1. a 2-atom Ta cluster on hydroxylated monoclinic HfO2(-111), with 2.3 terminal OH and 2.3 bridging OH per nm², lowest form found, including any reaction with the surface: HSE06+D3(BJ)//r2SCAN+rVV10 (remark: the same calculation in r2SCAN+rVV10 missed its lab check; may include a change of the surface itself; it reacts with the surface, and a lower structure may well be missing) energy gain per atom on clustering of isolated adatoms (positive if clustering is favourable) 1.34 eV